Task: estimate the r2SCAN meta-GGA result for disilicon dinitride oxide (Cmc2₁) (sinoite-type structure with c < b < a, uniaxial tensile loading along [010], all other stress components relaxed to zero).
Answer: distance between the Si-N neighbours that the load stretches most (at 0% tensile strain) 1.728 Å, distance between the Si-N neighbours that the load stretches most (at 1% tensile strain) 1.732 Å, distance between the Si-N neighbours that the load stretches most (at 2.5% tensile strain) 1.739 Å, distance between the Si-N neighbours that the load stretches most (at 5% tensile strain) 1.751 Å, distance between the Si-N neighbours that the load stretches most (at 7.5% tensile strain) 1.766 Å and distance between the Si-N neighbours that the load stretches most (at 10% tensile strain) 1.783 Å